DFT results

Si, gold–sodium complex (Au_{Si}–Na_{i}), global-minimum configuration found for each charge state by DD-r2SCAN (remark: the spin is unsure) => algebraically smallest eigenvalue of Pij, the elastic dipole tensor, in the +1 charge state with EF at the valence-band edge (positive if the crystal expands) 3.6 eV, elastic dipole tensor, middle principal component, q = +1, EF at VBM, positive if the defect expands the lattice 10.6 eV, largest elastic dipole eigenvalue at charge +1, Fermi energy at the valence-band maximum (positive if the lattice expands) 17.0 eV